Calculated properties

Crystal; Space group; Functional; Result
rhombohedral BiAs; R3m, No. 160; r²SCAN+rVV10; "shear modulus μ 26 GPa; Young's modulus 66 GPa"
Heusler Cu2TiAl; -; isotropic Eliashberg theory in r²SCAN; r2SCAN superconducting transition temperature from isotropic Eliashberg theory including any spin-orbit correction 0.0 K